[PBE] PtIn6Ga2O8 (#225): density = 7.29 g/cm³, cohesive energy = 4.36 eV/atom